With PBE+D3, we obtain for aluminum(III) oxide (Al₂O₃) (R3̄, #148) (remark: doubtful: it includes the strain energy of another functional's geometry) a formation energy from the elements of -3.01 eV per atom. As measured, Al2O3 (phase not stated) has a formation enthalpy of -1600 kJ/mol (thermochemical).